First-principles data

Crystal; Case; Theory; Remark; ¹⁷O quadrupolar coupling constant C_Q [MHz]
InGaZnO4 in a low-density amorphous state at 5.24 g/cm³; "O atom (bonded to 3 In and 1 Ga; to 3 In without the defect; 2.60 Å from the defect) at interstitial H (charge -1; as H on metal; nearest metals In at 1.8 Å, In at 1.9 Å, Zn at 2.6 Å, Ga at 2.8 Å and In at 3.4 Å)"; LAK on r2SCAN geometries; "such values missed their lab check; a learned potential made the glass; usually not the lowest form at this charge; includes a lasting rearrangement of the glass"; 2.81